Calculated properties

Al$_{10}$MoW (P312, no. 149) / PBE / unit-cell parameter a: 4.912 Å / c: 8.885 Å / density: 4.916 g/cc / average distance from each atom to its closest neighbor: 2.754 Å